Simulation summary

## GdIr₂Ga₂ (I4/mmm, no. 139), uniaxially strained by +1% along [001]
PET-OMat-S (machine-learned potential) results
remark: without LO-TO splitting
highest Γ-point phonon frequency: 256 cm-1

## Ti₆Ga₂BC (C2/m, no. 12)
PET-OMAD-S (machine-learned potential) results
volume per atom: 14.1 Å^3/atom